Calculated properties

[PBEsol+SOC] Fe3Al(0001) in #194, 10.3 Å film: net magnetic moment μ = 1.7 μB per atom
[PET-OMat-S (machine-learned potential)] CaLaPd2As2 in P-3m1, (11-20) surface, 4.3 Å film: surface energy γ = 1.0 J/m^2
[LDA] PdTl2F6 in #164: Debye temperature (elastic) = 204.3 K
[r2SCAN+D3(BJ)] Sn3S5Se in #157, two-dimensional structure, 1 layer: E_form = -0.5 eV per atom
[r2SCAN] Sc6RuCo in I4/mmm, neutral Sc vacancy (4-fold site), 32-atom cell, from the pure elements (remark: doubtful: it includes the strain energy of another functional's geometry): ΔE_f = 2.7 eV
[r2SCAN+rVV10] CaScTaIr2(100) in #119, 8.7 Å film: DOS within ~0.2 eV of E_F = 0.824 states/eV per atom
[HSE06] CaY2Te3 in P-3m1, (11-20) surface, 10.9 Å film (remark: doubtful: it includes the strain energy of another functional's geometry): surface energy γ = 0.7 J/m^2
[r2SCAN] Ca4Ir4Ga2SiGe in #107: E_form = -0.8 eV per atom
[PET-MAD-S 1.6 (machine-learned potential)] Hg4Sn2SiGeAs8 in #38: Hill-averaged shear modulus G_H = 25.20 GPa, E_Hill = 66.45 GPa, frequency of the highest optical mode at Γ in the computed cell = 364.1 cm^-1, mixing enthalpy with respect to I-42m Hg2SnSiAs4 and I-42m Hg2SnGeAs4 = 0.644 meV/atom, ν_H = 0.318, aggregate compressional wave velocity V_P = 3.734 km/s
[r2SCAN] MgCuS2(11-20) in #156, 7.6 Å film: vacuum work function = 5.8 eV
[rVV10] PdSnSe4 in #12, substitutional N impurity at the Se site (N_Se) (next to 2 Pd and 1 Sn), 1 in 24: total magnetization of the cell = 0.926 Bohr magnetons, maximum local spin moment = 0.565 Bohr magnetons
[PBEsol] W3CrB4 in #44: DOS within ~0.2 eV of E_F = 0.434 states/eV per atom
[r2SCAN+SOC] BaMgAuZn in R3m: average volume per atom = 27 A^3/atom
[LDA] CoSeBr in Pmmn, sheet, 1 layer: vacuum work function = 5.9 eV
[r2SCAN] Sc6SbSe5(010) in #12, 11.6 Å film: vacuum work function = 3.0 eV
[LDA] TaRuB in #51, substitutional Hf impurity at the Ta site (Hf_Ta) (11-fold site), 1 in 12 (remark: doubtful: it includes the strain energy of another functional's geometry): substitutional energy = -0.8 eV
[r2SCAN+D3(BJ)] KNaTeBr6 in #149, neutral native Br interstitial (Br_i), 27-atom cell, from the pure elements: ΔE_f = 0.5 eV
[optB86b-vdW] ScNbSi(100) in #129, 5.8 Å film (remark: doubtful): DOS within ~0.2 eV of E_F = 1.257 states/eV per atom
[r2SCAN] Y3IrO7 in Cmcm: DOS within ~0.4 eV of E_F = 0.228 states/eV per atom, spin polarisation in the vicinity of the Fermi level = -82.02 %, maximum local spin moment = 0.997 Bohr magnetons
[SevenNet-0 (machine-learned potential)] Ba2UCuO6 in I4/m, F substituting for O (4-fold site), 1 in 18: substitutional energy = -1.4 eV
[r2SCAN] MnSn2 in #140: DOS within ~0.4 eV of E_F = 0.479 states/eV per atom, spin polarisation in the vicinity of the Fermi level = -18.06 %, maximum local spin moment = 2.789 Bohr magnetons; vs measured: ordered moment 2.36 μB (CuAl2 (C16) type, for Mn, 77 K, neutron diffraction)
[PBEsol] TiPd2In in #225: lowest optical-branch frequency at the BZ center (negative for an imaginary mode) = 86.70 cm^-1
[r2SCAN+SOC] RuCoAl2 in #25, neutral vacant Ru site (Va_Ru) (next to 8 Al), 24-atom cell, from the pure elements: ΔE_f = 1.6 eV
[r2SCAN] Y3Sc4N7 in #44: calculated width of the largest electronic gap close to E_F = 0.427 eV, calculated occupied-unoccupied gap = 0.427 eV